According to DFT (r2SCAN), CaAg7Al5 in Imm2, orthorhombic has a plasma frequency of 4.32 eV, a rms Fermi velocity of 6.63 ×10⁵ m/s, a resistivity times mean free path of 18.9 ×10⁻¹⁶ Ω m², a lowest plasma frequency of 3.64 eV, a highest plasma frequency of 4.70 eV and a resistivity times mean free path along best axis of 16.5 ×10⁻¹⁶ Ω m².
According to DFT (r2SCAN), Sr2Ir12Si7 in P-3, trigonal has a plasma frequency of 2.45 eV, a rms Fermi velocity of 3.10 ×10⁵ m/s, a resistivity times mean free path of 26.8 ×10⁻¹⁶ Ω m², a lowest plasma frequency of 1.81 eV, a highest plasma frequency of 3.37 eV and a resistivity times mean free path along best axis of 14.4 ×10⁻¹⁶ Ω m².
At the DFT (r2SCAN) level, Ca3Pd6PtB2 in R-3m, rhombohedral shows a plasma frequency of 2.69 eV, a rms Fermi velocity of 4.92 ×10⁵ m/s, a resistivity times mean free path of 36.2 ×10⁻¹⁶ Ω m², a lowest plasma frequency of 2.20 eV, a highest plasma frequency of 3.48 eV and a resistivity times mean free path along best axis of 24.0 ×10⁻¹⁶ Ω m².
According to DFT (r2SCAN), Pd2Cu5Au in I4/mmm, tetragonal has a plasma frequency of 6.61 eV, a rms Fermi velocity of 8.80 ×10⁵ m/s, a resistivity times mean free path of 10.3 ×10⁻¹⁶ Ω m², a lowest plasma frequency of 6.38 eV, a highest plasma frequency of 7.05 eV and a resistivity times mean free path along best axis of 9.27 ×10⁻¹⁶ Ω m².
At the DFT (r2SCAN) level, Bi5Rh2O12 in C2/m, monoclinic shows a plasma frequency of 1.38 eV, a rms Fermi velocity of 2.00 ×10⁵ m/s, a resistivity times mean free path of 54.3 ×10⁻¹⁶ Ω m², a lowest plasma frequency of 0.78 eV, a highest plasma frequency of 1.94 eV and a resistivity times mean free path along best axis of 26.2 ×10⁻¹⁶ Ω m².
According to DFT (r2SCAN), Rh2Zn2Ge in P4/mbm, tetragonal has a plasma frequency of 4.64 eV, a rms Fermi velocity of 5.47 ×10⁵ m/s, a resistivity times mean free path of 13.5 ×10⁻¹⁶ Ω m², a lowest plasma frequency of 3.71 eV, a highest plasma frequency of 6.09 eV and a resistivity times mean free path along best axis of 8.30 ×10⁻¹⁶ Ω m².
According to DFT (r2SCAN), Hf2FeNi9 in P4/mmm, tetragonal has a plasma frequency of 2.49 eV, a rms Fermi velocity of 3.09 ×10⁵ m/s, a resistivity times mean free path of 34.9 ×10⁻¹⁶ Ω m², a lowest plasma frequency of 2.24 eV, a highest plasma frequency of 2.61 eV and a resistivity times mean free path along best axis of 29.7 ×10⁻¹⁶ Ω m².
At the DFT (r2SCAN) level, Pd8PtTe2 in C2/m, monoclinic shows a plasma frequency of 3.31 eV, a rms Fermi velocity of 3.41 ×10⁵ m/s, a resistivity times mean free path of 16.7 ×10⁻¹⁶ Ω m², a lowest plasma frequency of 2.69 eV, a highest plasma frequency of 3.59 eV and a resistivity times mean free path along best axis of 14.7 ×10⁻¹⁶ Ω m².
At the DFT (r2SCAN) level, Pd5Au4In in P4/mmm, tetragonal shows a plasma frequency of 5.16 eV, a rms Fermi velocity of 8.01 ×10⁵ m/s, a resistivity times mean free path of 15.8 ×10⁻¹⁶ Ω m², a lowest plasma frequency of 4.81 eV, a highest plasma frequency of 5.32 eV and a resistivity times mean free path along best axis of 14.3 ×10⁻¹⁶ Ω m².
At the r²SCAN+rVV10 level, Y8Te4SeS3 in R-3m shows a plasma frequency of 2.25 eV, a rms Fermi velocity of 4.02 ×10⁵ m/s, a resistivity times mean free path of 43.0 ×10⁻¹⁶ Ω m², a lowest plasma frequency of 1.28 eV, a highest plasma frequency of 2.60 eV and a resistivity times mean free path along best axis of 33.1 ×10⁻¹⁶ Ω m².
According to DFT (r2SCAN), MnGeO in Pmn2_1, orthorhombic has a plasma frequency of 4.10 eV, a rms Fermi velocity of 6.79 ×10⁵ m/s, a resistivity times mean free path of 21.0 ×10⁻¹⁶ Ω m², a lowest plasma frequency of 1.97 eV, a highest plasma frequency of 6.08 eV and a resistivity times mean free path along best axis of 9.99 ×10⁻¹⁶ Ω m².
At the DFT (r2SCAN) level, CaNiRh in Imma shows a plasma frequency of 3.23 eV, a rms Fermi velocity of 3.34 ×10⁵ m/s, a resistivity times mean free path of 16.9 ×10⁻¹⁶ Ω m², a lowest plasma frequency of 2.93 eV, a highest plasma frequency of 3.59 eV and a resistivity times mean free path along best axis of 15.8 ×10⁻¹⁶ Ω m².
At the DFT (r2SCAN) level, Ag6Zn3Ga2 in P-1 shows a plasma frequency of 6.26 eV, a rms Fermi velocity of 10.0 ×10⁵ m/s, a resistivity times mean free path of 13.5 ×10⁻¹⁶ Ω m², a lowest plasma frequency of 5.21 eV, a highest plasma frequency of 6.74 eV and a resistivity times mean free path along best axis of 11.5 ×10⁻¹⁶ Ω m².
At the DFT (r2SCAN) level, Ca2IrPtZn in Imm2, orthorhombic shows a plasma frequency of 4.19 eV, a rms Fermi velocity of 6.92 ×10⁵ m/s, a resistivity times mean free path of 20.6 ×10⁻¹⁶ Ω m², a lowest plasma frequency of 3.47 eV, a highest plasma frequency of 4.74 eV and a resistivity times mean free path along best axis of 17.3 ×10⁻¹⁶ Ω m².
At the DFT (r2SCAN) level, Sr3Pt4Zn7 in C2/m shows a plasma frequency of 3.71 eV, a rms Fermi velocity of 4.95 ×10⁵ m/s, a resistivity times mean free path of 19.5 ×10⁻¹⁶ Ω m², a lowest plasma frequency of 3.17 eV, a highest plasma frequency of 4.50 eV and a resistivity times mean free path along best axis of 14.0 ×10⁻¹⁶ Ω m².
According to DFT (r2SCAN), NbPd6Sb in P4/mmm, tetragonal has a plasma frequency of 3.47 eV, a rms Fermi velocity of 3.48 ×10⁵ m/s, a resistivity times mean free path of 16.0 ×10⁻¹⁶ Ω m², a lowest plasma frequency of 3.27 eV, a highest plasma frequency of 3.57 eV and a resistivity times mean free path along best axis of 15.5 ×10⁻¹⁶ Ω m².
According to DFT (r2SCAN), Ba3Pt2Sn4 in C2/m, monoclinic has a plasma frequency of 2.96 eV, a rms Fermi velocity of 4.79 ×10⁵ m/s, a resistivity times mean free path of 31.2 ×10⁻¹⁶ Ω m², a lowest plasma frequency of 0.96 eV, a highest plasma frequency of 3.90 eV and a resistivity times mean free path along best axis of 17.1 ×10⁻¹⁶ Ω m².
According to DFT (r2SCAN), LaScPd3 in P21/c has a plasma frequency of 1.91 eV, a rms Fermi velocity of 2.35 ×10⁵ m/s, a resistivity times mean free path of 34.9 ×10⁻¹⁶ Ω m², a lowest plasma frequency of 1.64 eV, a highest plasma frequency of 2.20 eV and a resistivity times mean free path along best axis of 28.7 ×10⁻¹⁶ Ω m².
At the DFT (r2SCAN) level, TbAl2Si2 in P-3m1, trigonal shows a plasma frequency of 4.78 eV, a rms Fermi velocity of 7.66 ×10⁵ m/s, a resistivity times mean free path of 17.6 ×10⁻¹⁶ Ω m², a lowest plasma frequency of 1.74 eV, a highest plasma frequency of 5.73 eV and a resistivity times mean free path along best axis of 12.5 ×10⁻¹⁶ Ω m².
According to DFT (r2SCAN), Pd4CuSb in C2/m, monoclinic has a plasma frequency of 5.49 eV, a rms Fermi velocity of 6.89 ×10⁵ m/s, a resistivity times mean free path of 11.8 ×10⁻¹⁶ Ω m², a lowest plasma frequency of 4.60 eV, a highest plasma frequency of 6.04 eV and a resistivity times mean free path along best axis of 9.81 ×10⁻¹⁶ Ω m².
According to DFT (r2SCAN), Sc4Sb2TeSe in P2/m has a plasma frequency of 3.91 eV, a rms Fermi velocity of 5.34 ×10⁵ m/s, a resistivity times mean free path of 18.1 ×10⁻¹⁶ Ω m², a lowest plasma frequency of 3.80 eV, a highest plasma frequency of 4.05 eV and a resistivity times mean free path along best axis of 17.3 ×10⁻¹⁶ Ω m².
At the DFT (r2SCAN) level, CrMnP2 in Pmn2_1, orthorhombic shows a plasma frequency of 2.56 eV, a rms Fermi velocity of 3.72 ×10⁵ m/s, a resistivity times mean free path of 30.0 ×10⁻¹⁶ Ω m², a lowest plasma frequency of 2.15 eV, a highest plasma frequency of 2.76 eV and a resistivity times mean free path along best axis of 26.4 ×10⁻¹⁶ Ω m².
At the r²SCAN+rVV10 level, La8AsSe4S3 in R-3m, rhombohedral shows a plasma frequency of 3.44 eV, a rms Fermi velocity of 5.07 ×10⁵ m/s, a resistivity times mean free path of 22.3 ×10⁻¹⁶ Ω m², a lowest plasma frequency of 2.90 eV, a highest plasma frequency of 3.68 eV and a resistivity times mean free path along best axis of 19.8 ×10⁻¹⁶ Ω m².
At the DFT (r2SCAN) level, NbRhZn in P6_3/mmc, hexagonal shows a plasma frequency of 5.72 eV, a rms Fermi velocity of 4.88 ×10⁵ m/s, a resistivity times mean free path of 8.12 ×10⁻¹⁶ Ω m², a lowest plasma frequency of 5.21 eV, a highest plasma frequency of 6.62 eV and a resistivity times mean free path along best axis of 6.75 ×10⁻¹⁶ Ω m².
At the r²SCAN+rVV10 level, Nd2Te5 in Cmcm, orthorhombic shows a plasma frequency of 5.48 eV, a rms Fermi velocity of 14.6 ×10⁵ m/s, a resistivity times mean free path of 24.1 ×10⁻¹⁶ Ω m², a lowest plasma frequency of 0.13 eV, a highest plasma frequency of 6.77 eV and a resistivity times mean free path along best axis of 15.8 ×10⁻¹⁶ Ω m².
At the DFT (r2SCAN) level, VW2Mo2 in R-3m, rhombohedral shows a plasma frequency of 6.95 eV, a rms Fermi velocity of 8.08 ×10⁵ m/s, a resistivity times mean free path of 8.56 ×10⁻¹⁶ Ω m², a lowest plasma frequency of 6.93 eV, a highest plasma frequency of 7.00 eV and a resistivity times mean free path along best axis of 8.01 ×10⁻¹⁶ Ω m².
According to DFT (r2SCAN), Ca2Zn3Ga4Si in P-4m2, tetragonal has a plasma frequency of 4.90 eV, a rms Fermi velocity of 9.30 ×10⁵ m/s, a resistivity times mean free path of 20.5 ×10⁻¹⁶ Ω m², a lowest plasma frequency of 1.54 eV, a highest plasma frequency of 5.90 eV and a resistivity times mean free path along best axis of 14.4 ×10⁻¹⁶ Ω m².
At the DFT (r2SCAN) level, Ca2Ag3AuGa4 in P-4m2 shows a plasma frequency of 5.79 eV, a rms Fermi velocity of 7.82 ×10⁵ m/s, a resistivity times mean free path of 12.0 ×10⁻¹⁶ Ω m², a lowest plasma frequency of 4.14 eV, a highest plasma frequency of 6.46 eV and a resistivity times mean free path along best axis of 9.61 ×10⁻¹⁶ Ω m².
According to DFT (r2SCAN), ZrTaSn in P4/nmm, tetragonal has a plasma frequency of 3.86 eV, a rms Fermi velocity of 5.05 ×10⁵ m/s, a resistivity times mean free path of 18.7 ×10⁻¹⁶ Ω m², a lowest plasma frequency of 2.59 eV, a highest plasma frequency of 4.36 eV and a resistivity times mean free path along best axis of 15.7 ×10⁻¹⁶ Ω m².
At the DFT (r2SCAN) level, TiMnAl2 in Cmcm, orthorhombic shows a plasma frequency of 2.89 eV, a rms Fermi velocity of 3.95 ×10⁵ m/s, a resistivity times mean free path of 26.2 ×10⁻¹⁶ Ω m², a lowest plasma frequency of 1.96 eV, a highest plasma frequency of 3.44 eV and a resistivity times mean free path along best axis of 19.1 ×10⁻¹⁶ Ω m².
At the DFT (r2SCAN) level, Ag6ZnIn3 in P2_1/m, monoclinic shows a plasma frequency of 6.76 eV, a rms Fermi velocity of 11.2 ×10⁵ m/s, a resistivity times mean free path of 12.4 ×10⁻¹⁶ Ω m², a lowest plasma frequency of 6.40 eV, a highest plasma frequency of 7.25 eV and a resistivity times mean free path along best axis of 11.0 ×10⁻¹⁶ Ω m².
According to DFT (r2SCAN), NiAu6Zn3 in P21/m has a plasma frequency of 5.74 eV, a rms Fermi velocity of 7.47 ×10⁵ m/s, a resistivity times mean free path of 11.7 ×10⁻¹⁶ Ω m², a lowest plasma frequency of 5.01 eV, a highest plasma frequency of 6.68 eV and a resistivity times mean free path along best axis of 8.93 ×10⁻¹⁶ Ω m².